DFT results

a 3-atom Mo cluster on α-cristobalite SiO2(101) with 4.9 single silanols per nm², lowest heaped or upright form | r²SCAN+rVV10 | shortest intracluster Mo–Mo distance: 2.10 angstrom | shortest adsorbate–O(surface) distance: 2.29 angstrom | Bader charge transfer from the cluster to the support (positive when the cluster loses electrons): 0.22 e | Hirshfeld net spin population N↑ − N↓ of the cluster: 1.9 Bohr magnetons | cluster–substrate binding energy excluding the relaxation of the detached cluster (positive = bound): 1.61 eV